Simulation summary

LDA run on TiFeIrZn (#216), moments at tetrahedral angles finished: magnetization M = 0.00 μ_B/atom
LDA run on UNI (#129) finished: magnetization M = 0.67 μ_B/atom
r²SCAN run on Y2FeO4 (#139), external pressure of 2 GPa (remark: doubtful: the k-mesh, or the interpolation on it, may be too coarse) finished: magnetization M = 0.48 μ_B/atom
SOGGA11 run on Ba3V2O7 (I4/mmm) finished: magnetization M = 0.03 μ_B/atom
r2SCAN-L run on CoPt2Cu3 (#47) finished: magnetization M = 0.40 μ_B/atom
OFR2 run on Co3NiCu2 (#38) finished: magnetization M = 0.97 μ_B/atom
EV93 run on GdNi2P2 (#139), ε_[100] = -1.6%, uniaxial finished: magnetization M = 1.39 μ_B/atom
r²SCAN run on MnFe3 (#123) finished: magnetization M = 1.89 μ_B/atom
LDA (VWN) run on RhCo3Ni2Pt6 (#139) finished: magnetization M = 0.71 μ_B/atom
LDA run on Fe6InSi (#166) finished: magnetization M = 1.49 μ_B/atom
GGA-PBEsol run on Am2O2BrCl (#99) finished: magnetization M = 2.00 μ_B/atom
vdW-DF-cx run on gamma-Ni, uniaxial strain ∥ [111]: +1.5%, transverse dimensions constant finished: magnetization M = 0.63 μ_B/atom [measured: unstrained Ni (Fm-3m): saturation moment per atom = 0.6 μB (bulk value)]